Computed values

Compound, Symmetry, Method, Elastic stiffness c13 [GPa], Elastic stiffness c33 [GPa], Elastic stiffness c44 [GPa], Poisson's ratio (Voigt–Reuss–Hill average), Polycrystalline longitudinal elastic wave velocity v_l [km/s], Polycrystalline shear wave velocity [km/s]
YInCO, P63mc, DFT (PBEsol), 83.77, 219.8, 54.09, 0.277, 6.067, 3.369